Calculated properties

Compound; Symmetry; Functional; Remark; Mixing energy relative to BiSb3Se6 and AsSb3Se6 in the R3m structure [meV per atom]
BiAsSb6Se12; Pm; HSE; doubtful: it includes the strain energy of another functional's geometry; -4.600